We ran RPBE//r2SCAN+rVV10 on the reaction GaCH3(g) + H* → GaH(CH3)* (insertion in a surface bond) at a surface Ge atom on Ge(001) surface with a 2×1 surface unit cell and H termination (2.56 nm² surface cell) (remark: not checked against measurements) and found that its reactant adsorption energy (negative if bound) is -0.01 eV and its energy change on going from the separated reactants to the product is -0.82 eV.

We ran DFT (PBEsol) on Sb transport along the (112̄1)/[11̄00] symmetric tilt grain boundary in hexagonal close-packed Ru (remark: the same calculation in r2SCAN missed its lab check) and found that its energy of substitutional Sb relative to the lowest-energy Sb configuration there is 0.00 eV and its energy difference between the substitutional Sb–vacancy pair on Ru sites and the most stable state of Sb there is 1.39 eV.

We ran PBEsol + non-self-consistent spin-orbit coupling on rescaled r2SCAN geometries on a free-standing (0001) nanofilm (thickness 1.04 nm) of trigonal Pt₂Al₃ (P3̄m1) (10 atomic layers thick, terminated on each side by Al 0.97 Å above the next Pt plane before relaxation, current in the [112̄0] direction at 300 K) (remark: not checked against measurements) and found that its ballistic conductance per unit width is 6.11 G₀/nm, its specific ballistic conductance Gb/A is 0.456 ×10¹⁵ S/m², its bulk-normalized ballistic conductance per area is 0.955 and its conductivity relative to bulk at the same constant relaxation time is 0.937.

When Mg on Si's site in 3C-SiC (F-43m) (3C polytype, charge -1, spin 1/2, about C3v symmetry, nucleus: Si with 4 C at 1.88 to 1.89 Å, 3.38 Å from the atom with the most spin, mean of 3 alike) is calculated with HSE06 hybrid DFT, the Voronoi spin population of the atom is -0.001 electrons and the local p-channel spin population (PAW-sphere projection) is -0.001 electrons.

When the reaction CF3C(O)2CHC(CF3)O* → CHC(CF3)O* + CF3C(O)O* on Rh(100) is calculated with r2SCAN+rVV10//rev-vdW-DF2 (remark: the same calculation in rev-vdW-DF2 missed its lab check), the Ea from the adsorbed reactant is 0.67 eV.

We ran HSE06 hybrid DFT on the Naᵢ–Al(Si) pair in alpha-quartz silica (P3₂21) (charge -1, spin 1/2, about C1 symmetry, nucleus: O with 2 Si at 1.59 to 1.73 Å and 1 Na at 2.43 Å, 1.73 Å from the atom with the most spin) (remark: this charge is never the stable one) and found that its local p-channel spin population (PAW-sphere projection) is 0.010 electrons.

When a random distribution of Ta on the Al sublattice of tetragonal copper dialuminide (CuAl₂) (I4/mcm) (18% of Al sites, equivalent to 11.9 per 100 total lattice sites) is calculated with DFT (PBEsol), the N(EF) is 0.40 states/(eV atom).

We ran PBEsol on HSE06 geometries on the La(Al)–La(Al) pair in α-alumina (R3̄c) (charge -1, spin 1/2, about C1 symmetry, nucleus: La with 9 O at 2.17 to 3.02 Å, part of the defect, 3.29 Å from the atom with the most spin) (remark: hardly checked against measurements for such a metal; the orbital term is left out, and may be large; the isotropic part lacks core polarization) and found that its isotropic HFCC for lanthanum-139 is 327 MHz and its axial component T of the ¹³⁹La A-tensor (A∥ = a_iso + 2T) is 25.8 MHz.

We ran ωB97X-D3(BJ) on the transition state of the gas-phase reaction MoCp2 + Si(OH)2(OSiH3)2 → MoH(OSi(OH)(OSiH3)2)Cp2 (singlet path; second reactant: a molecular model of a geminal silanol; surface modeled: silica) and found that its absolute value of the imaginary frequency is 1300 cm⁻¹ and its total Hirshfeld charge of the reactant 1 fragment is 0.23 e.

We ran r2SCAN meta-GGA on the Σ19 (331)[1-10] symmetric tilt grain boundary in fcc Ir (tensile loading along the GB normal, 0 K, lateral cell constrained, 28 sites, minimum in-plane width 2.7 Å, GBs 13 Å apart) (remark: not checked against measurements) and found that its σ_ideal/σ_ideal,bulk − 1, bulk pulled the same way in its primitive cell is -28.9 %.

When RhCl(PF₃)₂ + SiHCl₃ → Rh(SiCl₃)(PF₃)₂ + HCl (silylation, gas phase) is calculated with ωB97X-D3(BJ), the singlet TS entropy with respect to the isolated reactants (step 2 of 2, 298 K, 1 bar) is -177.6 J/(mol K) and the zero-point vibrational energy (ZPVE) of the transition state relative to the separated reactants for singlet step 2 of 2 is -6.5 kJ mol⁻¹.

We ran B3LYP-D4/C-PCM on the first transition state in the aqueous cleavage of the Si-Si bond of Si(SiH₃)₂(OH)-SiH₃ (a cluster model of silicon) by OH⁻ (2 further explicit waters, etchant at 1 mol/L, associative path; at this point: Si-O forms and H transfer) and found that its Si–Si distance to the leaving group is 2.344 Å, its absolute value of the imaginary frequency is 76 cm⁻¹, its length of the forming Si–O bond is 2.510 Å and its angle between the forming bond and the leaving-group bond is 78 degrees.

We ran PBEsol on HSE06 geometries on Sb(Hf) in HZO (HfZrO₄) (Pc) (polar orthorhombic phase, Hf and Zr in alternate (001) planes, charge 0, spin 1/2, about C1 symmetry, nucleus: O with 1 Hf at 2.06 Å, 1 Sb at 2.08 Å and 1 Zr at 2.19 Å, 2.08 Å from the atom with the most spin) (remark: this charge is never the stable one) and found that its ¹⁷O isotropic hyperfine coupling constant is -32.4 MHz, its A_dip(¹⁷O) (A∥ = A_iso + 2A_dip) is -10.4 MHz, its ¹⁷O quadrupole coupling constant is -3.48 MHz and its Voronoi spin population of the atom is 0.067 electrons.

When the reaction SiH3N(CH3)2* → SiH2N(CH3)2* + H* on Si-terminated CoSi2(111) precovered with 3.4 (EtCp) per nm² (1.49 nm² cell) is calculated with r2SCAN+rVV10//rev-vdW-DF2 (remark: the same calculation in rev-vdW-DF2 missed its lab check on clean surfaces' barriers; the layer has a lower arrangement that the search missed; the barrier may be too high, as the path starts above the reactants' lowest state; the clean surface was searched harder than the layer; it binds differently on the clean surface; the clean surface's cell may differ in width; the clean surface's value is doubtful), the transition-state energy relative to that on the clean surface, both referenced to the gas phase is 2.10 eV.

When B3-type AlN with cation-site occupancies of 8.33% Ga and 8.33% La (fully relaxed, single Al₄₀Ga₄La₄N₄₈ SQS) is calculated with DFT-LDA (remark: not checked against measurements), the lattice parameter a is 4.445 Å.

When the Zr(Hf)–Ti(Hf) pair in baddeleyite-type hafnium oxide (charge -1, spin 1/2, about C1 symmetry, nucleus: Zr with 7 O at 2.03 to 2.29 Å, part of the defect, 3.85 Å from the atom with the most spin) is calculated with HSE06 hybrid DFT (remark: hardly checked against measurements for such a metal; the isotropic part is numerically unsure by about 3 MHz; the isotropic part lacks core polarization), the A(⁹¹Zr) principal value (smallest in magnitude) is -0.05 MHz, the ⁹¹Zr hyperfine interaction tensor eigenvalue of second-largest magnitude is 0.22 MHz and the ⁹¹Zr principal hyperfine coupling constant of largest magnitude is -0.64 MHz.